First-principles data

Formula, System, Theory, Remark, Result
a-C:H with 36 at.% H (modeled as C96H54), "one CH4 molecule, saddle point at one cell's diffusion bottleneck, centred 1.52 Å from the closest atom of the pristine glass, with a shortest contact of 1.38 Å (H–H)", r2SCAN+rVV10, the glass is a bond-switching model, sum of the net Bader charges of the molecule's atoms -0.02 e; length of the molecule's longest bond 1.083 Å; maximum displacement d_max of any glass atom 0.85 Å; glass deformation energy E_def 0.97 eV
CH3CHNCH3 adsorbed on Si-terminated MnP-type RhSi(011) (axes b < a < c), -, RPBE//rev-vdW-DF2, the same calculation in rev-vdW-DF2 missed its lab check, "adsorption energy (negative values indicate binding) -0.63 eV; E_form (ref. CH4(g), NH3(g), H2(g)) 3.17 eV"